Simulation summary

- Rh(CH2CHCH2)(CO)2 + GeH4 → RhH(CO)2 + GeH3CH2CHCH2 TS (ligand exchange, gas phase), singlet PES, step 2/2: ωB97X-D3(BJ) imaginary frequency magnitude 186 cm^-1, length of the additional Rh-Ge bond between the two reactants 2.63 angstrom, Mayer bond order of the extra rhodium–germanium bond connecting the two reactant fragments 0.40, q_Hirshfeld (first reactant fragment) 0.09 e
- TaAs (I41md, No. 109), isolated 0.59 nm thick (001) slab, 4 atomic layers thick, inequivalent surfaces, Ta-terminated top covered by an ordered oxygen overlayer at 8.4 atoms nm⁻², T = 300 K, current ∥ the less conductive in-plane ⟨100⟩ axis: RPBE on rescaled r2SCAN geometries (remark: not checked against measurements) G_ball/W 2.80 G₀/nm, ballistic conductance normalised to cross-sectional area 0.366 ×10¹⁵ S/m², Sharvin conductance per unit area relative to the bulk value 9.05, fraction of bulk conductivity at the same constant scattering time 7.93, G_bal/G_bal,clean along the same crystal direction 0.596
- GaN (wurtzite), Be content 16.7% and Ge content 16.7% of cation sites, stress-free, Ga32Be8Ge8N48 SQS supercell, one configuration, monodomain: HSE06 hybrid DFT (remark: not checked against measurements) stiffness coefficient C11 366 GPa, stiffness coefficient C12 122 GPa, stiffness coefficient C13 92 GPa, stiffness coefficient C33 400 GPa, stiffness coefficient C44 105 GPa
- ordered Ga0.75Al0.25P (P-43m, No. 215), iridium at the gallium position (Ir_{Ga}), ordered alloy: DD-RSH-CAM (remark: spin-orbit coupling matters here, and is left out; less sure for a partly filled d or f shell; a charge may not be stable) trap level E_t − E_v (−2/−1) 2.22 eV, trap depth E_c − E_t (−2/−1) 0.16 eV
- B2H6 adsorbed on bare Cu2O(111), coverage 0.81 per nm², reacted: 1 of its B on 1 Cu, 1 of its B on 1 O, 2 of its H on 1 Cu, rearranged, and in the adsorbate 1 B-H bond opened: r2SCAN+rVV10 (remark: not checked against measurements; other products may be lower) reactive adsorption energy from the gas (negative if exothermic) -1.46 eV
- wurtzite GaN (P63mc, No. 186), pair made of zinc at the gallium position and cadmium at the gallium position (Zn_{Ga}–Cd_{Ga}), charge -1, spin 1/2, about C1 symmetry, nucleus: Cd with 4 N at 2.15 to 2.22 Å, part of the defect, 2.22 Å from the atom with the most spin: PBEsol on HSE06 geometries net spin within the atom's Voronoi cell 0.039 electrons
- fluorite CaF2, potassium diffusing interstitially, path: the lowest for long-range travel, charge +1: r2SCAN meta-GGA (remark: not checked against measurements) migration barrier 2.25 eV, activation volume for migration (positive when the barrier increases with pressure) 7.1 Å³, lowest slope of migration energy vs. tensile biaxial strain in the (001) plane among hop orientations -73 meV/%, rate of change of the diffusion barrier with equibiaxial tensile strain in the (001) plane, highest value over orientations -46 meV/%, min. dE_m/dε over orientations (uniaxial stress ∥ [110], tensile ε > 0) -78 meV/%, maximum strain derivative of the migration barrier over orientations, uniaxial stress along [110] (tensile strain positive) 54 meV/%
- Mo/Co(0001) (single adatom, B step, triangular microfacet): transition-state theory on r2SCAN+rVV10 with RPBE's prefactor (remark: this method missed its lab check on barriers) single-path hop rate of a step-attached adatom along the step foot at 25 °C 6e+08 s⁻¹, single-path hop rate of a step-attached adatom along the step foot at 100 °C 3e+09 s⁻¹, single-path hop rate of a step-attached adatom along the step foot at 250 °C 1.8e+10 s⁻¹, single-path hop rate of a step-attached adatom along the step foot at 400 °C 5e+10 s⁻¹
- non-crystalline In-Ga oxide of metal composition In:Ga = 3:1, O atom (bonded to 3 In and 1 Ga; 3.46 Å from the defect) at interstitial H (charge -1; as a hydroxyl; nearest metals In at 2.5 Å, In at 2.6 Å, In at 2.8 Å, In at 3.0 Å and In at 3.3 Å): r2SCAN meta-GGA (remark: such values missed their lab check; a learned potential made the glass; it may ionize in a larger cell; metals trap two of the electrons, and in HSE06 such forms are almost never as stable as charge +1) C_Q(¹⁷O) 1.81 MHz, asymmetry η_Q of the quadrupole coupling tensor 0.68
- HfSiO4 (I41/amd, No. 141), pair made of a missing oxygen atom and antisite silicon on the hafnium sublattice (v_{O}–Si_{Hf}), charge -2, C1 symmetry, atom: the defect's Si, with 3 O as neighbours: r2SCAN meta-GGA largest eigenvalue of the on-site force-constant matrix (all other atoms held fixed) 11.4 eV/Å², second-largest eigenvalue of the single-atom Hessian (all other atoms frozen) 9.50 eV/Å², minimum principal value of the onsite force-constant tensor Φ_ii (all other atoms clamped) 8.31 eV/Å²
- amorphous In-Ga-Zn oxide (In:Ga:Zn = 3:1:2), O atom (bonded to 2 In and 2 Zn; 3.52 Å from the defect) at an O vacancy holding two H (charge +2; as one H on metal and a hydroxyl; the missing O was bonded to 4 In; nearest metals In at 2.1 Å, In at 2.3 Å, In at 2.3 Å, In at 2.6 Å and Ga at 3.5 Å): HSE06 on r2SCAN geometries (remark: such values missed their lab check; a learned potential made the glass) C_Q(¹⁷O) 1.45 MHz
- one adsorbed Ag atom on an Ir(110) substrate: DFT (PBEsol) (remark: the same calculation in r2SCAN+rVV10 missed its lab check on barriers) minimum activation energy for surface diffusion by hopping 0.521 eV, hopping barrier in the direction with the second-lowest diffusion barrier 1.007 eV, surface exchange barrier 1.460 eV